{"compound": "A-type La₂O₃", "system": "N_O–F_O complex, C1-symmetry pair on oxygen sites with coordination numbers 6 and 4, Q = -2 e", "method": "HSE06 at r2SCAN's lattice", "mean distance from N to 2 La neighbours (for the defect's N, 70-site cell, one k-point) [Å]": 2.280, "mean distance from F to 3 La neighbours (for the defect's F, 70-site cell, one k-point) [Å]": 2.733}